Simulation summary

Tl3CdSbO5 in No. 1 / r2SCAN+rVV10 / mean atomic volume: 18.8 Å3/atom
Ba4La2SiTe5 in No. 164, start: r²SCAN / G₀W₀@r2SCAN / lowest direct r2SCAN+G0W0 bandgap: 0.78 eV / r2SCAN-based G0W0 direct–fundamental gap difference: 0.09 eV
Mn3FeGaS6 in P3m1 / DFT-r2SCAN / mean atomic volume: 19.3 Å3/atom
NdThGeP in I41md / DFT-PBEsol (remark: 4f levels left out) / calculated E_gap: 0.00 eV